Calculated properties

Calculations on W₄Pt₄Ag₃Au intermetallic (No. 107) with SCAN+rVV10 yield a mean density of states in a window of roughly ±0.4 eV centred on EF of 0.405 states/eV per atom.